Computed values

The reaction O-H* + Ru(EtCp)2 → O-Ru(EtCp)* + EtCpH (Ru(EtCp)2 = bis(ethylcyclopentadienyl)ruthenium) at a full inhibitor layer of trimethoxy(propyl)silane (bound by Si(nPr)(OMe)3 + H* → SiC5H13O2* + CH4O; 2.8 per nm²), less one molecule per cell, on a-SiO2 with an OH site density of 4.1 sites/nm² (10 Pa gas pressure, 1.45 nm² cell) was studied in transition-state theory on rev-vdW-DF2//r2SCAN+rVV10 (remark: not checked against measurements; one patch of a glass that a learned potential made; the slab has a lower form; with estimated vibrations), where its log10 of the rate constant of desorption of the gaseous product in s⁻¹ (250 °C) equals 8.8.

The reaction C4H9S* → C4H8 + SH* at a full inhibitor layer of butanethiol (bound by BuSH → C4H9S* + ½ H2; 7.0 per nm²) on clean (111) facet of Rh (supercell area of 0.99 nm²) was studied in transition-state theory on optB88-vdW//r2SCAN+rVV10 (remark: r2SCAN+rVV10 missed its lab check on layers' densities and losses; its electronic state is in doubt; r2SCAN+rVV10's magnetism here may be an artefact; with estimated vibrations), where its log10 of the rate constant of desorption of the gaseous product in s⁻¹ (250 °C) equals 13.0.

The reaction Cl* + Hf(OtBu)4 → OtBu* + HfCl(OtBu)3 (Hf(OtBu)4 = tetrakis(tert-butoxo)hafnium) on chlorinated m-HfO2(-111) (2.3 terminal Cl/nm², 6.9 bridging Cl/nm²) (10 Pa gas pressure, 1.31 nm² cell) was studied in transition-state theory on HSE06-D3(BJ)//r2SCAN+rVV10 (remark: not checked against measurements; includes the strain of a crowded layer), where its log10 of the rate constant of desorption of the gaseous product in s⁻¹ (250 °C) equals 11.3.

The reaction C4H10N* → C4H9N + H* at a full inhibitor layer of butylamine (bound by BuNH2 → C4H10N* + ½ H2; 5.6 per nm²) on bare TiN(100) (1.78 nm² cell) was studied in transition-state theory on r2SCAN+rVV10 (remark: this method missed its lab check on layers' densities and losses), where its log10 of the rate constant of desorption of the gaseous product in s⁻¹ (250 °C) equals 6.7.

The reaction Ru(C5H5)* + H2 → RuH* + CpH on amorphous WO3 with 4.1 OH per nm² (a model of tungsten's native oxide), carrying the product of O-H* + RuCp2 → O-Ru(C5H5)* + CpH (1.46 nm² cell, gas at 10 Pa) was studied in transition-state theory on r2SCAN+rVV10 (remark: not checked against measurements; one patch of a glass that a learned potential made; the precursor's own reaction is doubtful; with estimated vibrations), where its log10 of the rate constant of desorption of the gaseous product in s⁻¹ (250 °C) equals -13.8 and its log10 of the forward rate per site in s⁻¹, ignoring the reverse reaction (250 °C) equals -7.8.

The reaction [O]* + Ru(tmm)(CO)3 → [O]Ru(tmm)(CO)2* + CO (Ru(tmm)(CO)3 = tricarbonyl(trimethylenemethane)ruthenium) at a full inhibitor layer of acetic acid (bound by AcOH → C2H3O* + O* + ½ H2; 3.9 per nm²), less one molecule per cell, on clean (110) facet of Mo (10 Pa gas pressure, 1.54 nm² cell) was studied in transition-state theory on r2SCAN+rVV10 (remark: not checked against measurements; with estimated vibrations), where its log10 of the rate constant of desorption of the gaseous product in s⁻¹ (250 °C) equals -2.2.

Within transition-state theory on r2SCAN+rVV10, the reaction MoOF3* + H2 → MoHOF2* + HF on Cu2O(100) with 5.6 bridging OH per nm² (a model of copper's native oxide), carrying the product of O-H* + MoOF4 → O-MoOF3* + HF (10 Pa gas pressure, 1.43 nm² cell) (remark: not checked against measurements; the precursor's own reaction is doubtful) is found to have a log10 of the rate constant of desorption of the gaseous product in s⁻¹ (250 °C) of 11.0 and a log10 of the reaction probability per collision (250 °C) of -13.7.

The reaction [C4H9S]* + Hf(NMe2)4 → NMe2* + [C4H9S]Hf(NMe2)3 (Hf(NMe2)4 = tetrakis(dimethylamido)hafnium) at a full inhibitor layer of butanethiol (bound by BuSH → C4H9S* + H*; 4.4 per nm²), less one molecule per cell, on bare NiSi(010), in the setting Pnma, whose b is the shortest axis (1.13 nm² cell, gas at 10 Pa) was studied in transition-state theory on optB88-vdW//r2SCAN+rVV10 (remark: not checked against measurements; other bonds change too; the reference layer relaxed to a lower form; the slab has a lower form; with estimated vibrations), where its log10 of the rate constant of desorption of the gaseous product in s⁻¹ (250 °C) equals 10.6.

The reaction C6H6N* + H2 → aniline + H* at a full inhibitor layer of aniline (bound by aniline → C6H6N* + ½ H2; 2.7 per nm²) on clean (110) facet of W (10 Pa gas pressure, 1.48 nm² cell) was studied in transition-state theory on r2SCAN+rVV10 (remark: this method missed its lab check on layers' densities and losses), where its log10 of the rate constant of desorption of the gaseous product in s⁻¹ (250 °C) equals -4.9 and its log10 of the reaction probability per collision (250 °C) equals -17.9.

The reaction Ru(EtCp)2 → C14H17Ru* + H* (by C-H scission, and then H2O leaves to the gas; Ru(EtCp)2 = bis(ethylcyclopentadienyl)ruthenium) at a full inhibitor layer of (dimethylamino)trimethylsilane (bound by SiMe3(NMe2) + H* → SiC3H9* + C2H7N; 2.8 per nm²), less one molecule per cell, on native oxide of Co metal (wurtzite CoO(0001) model, 5.7 bridging OH groups per nm²) (10 Pa gas pressure, 1.40 nm² cell) was studied in transition-state theory on r2SCAN+rVV10 (remark: not checked against measurements; with estimated vibrations), where its log10 of the rate constant of desorption of the gaseous product in s⁻¹ (250 °C) equals 10.4 and its log10 of the reaction probability per collision (250 °C) equals -4.9.

Within transition-state theory on r2SCAN+rVV10, the reaction C9H22NO3Si* → C9H20O3Si + NH2* at a full inhibitor layer of (3-aminopropyl)triethoxysilane (bound by APTES → SiC9H22NO3* + H*; 1.7 per nm²) on a-Si3N4 surface bearing 4.3 NH2 groups and 4.3 NH groups per nm² (supercell area of 1.16 nm²) (remark: this method missed its lab check on layers' densities and losses; its edge-sharing tetrahedra may be unusually reactive; one patch of a glass that a learned potential made; the slab has a lower form) is found to have a log10 of the rate constant of desorption of the gaseous product in s⁻¹ (250 °C) of 9.4.

Within transition-state theory on HSE06-D3(BJ)//r2SCAN+rVV10, the reaction F* + HfCl4 → Cl* + HfFCl3 on amorphous Al2O3 with 7.2 × 10¹⁴ F atoms/cm² (10 Pa gas pressure, 1.11 nm² cell) (remark: not checked against measurements; one patch of a glass that a learned potential made; other bonds change too; the slab has a lower form) is found to have a log10 of the rate constant of desorption of the gaseous product in s⁻¹ (250 °C) of 3.0.